First-principles data

Compound & Symmetry & Method & Result \\
\hline
TiVMo$_2$O$_6$ & R3 & r²SCAN+U & V NQCC (absolute value) 0.413 MHz; highest V NQR frequency 0.089 MHz \\
CsCeCuI$_6$ & C2 & r²SCAN+rVV10 & Cu NQCC (absolute value) 7.40 MHz; highest Cu NQR frequency 3.94 MHz \\
Mg$_8$NiGa$_2$ & C2/m & r2SCAN & R(450 nm) 75 %; R(550 nm) 73 %; R(633 nm) 72 %; R(650 nm) 71 % \\
Nb$_2$MnRu & P4/mmm & r2SCAN & worst-axis ρ$_{0λ}$ 17.7 ×10⁻¹⁶ Ω m² \\